Computed values

Crystal & Space group & Theory & Remark & Enthalpy of formation [eV atom⁻¹] \\
\hline
K2Na2STe & P4mm & r2SCAN meta-GGA & - & -1.23 \\
ordered Mg$_{0.2}$Zn$_{0.8}$Te & R-3m & r2SCAN meta-GGA & - & -0.36 \\
CdIn$_2$GeSb$_3$As & Cm & DFT (PBEsol) & - & -0.02 \\
KAgC$_2$ & P4/mmm & rMS-RPBEl & - & 0.28 \\
CsY2TlS4 & P-6m2 & HSE06 hybrid DFT & - & -1.87 \\
BiTeF & P63mc & SevenNet-l3i5+D3(BJ) (machine-learned potential) & - & -1.14 \\
SrNiLiGa & R3m & DFT (PBEsol) & - & -0.26 \\
ordered Sr$_{0.25}$Ca$_{0.75}$S & Cmmm & r2SCAN meta-GGA & - & -2.45 \\
LaInO3 & P63/mmc & GAM & doubtful: it includes the strain energy of another functional's geometry & -2.27 \\
LaAuS$_3$ & P2$_1$/m & optB88-vdW & - & -1.30 \\
InSi$_2$HS & P3m1 & DFT-LDA & - & -0.24 \\
TaSn & P6/mmm & r2SCAN meta-GGA & - & 0.02 \\
InPO$_4$ & I4$_1$/amd & vdW-DF & - & -1.89 \\
Sc$_2$O$_2$Se & P-3m1 & RPA@r2SCAN & - & -3.21 \\
NaLiCdO2 & C2/m & r2SCAN+D3(BJ) & - & -1.54 \\
ordered Cs$_{0.25}$Rb$_{0.5}$K$_{0.25}$H & P4/mmm & HSE06 hybrid DFT & - & -0.17 \\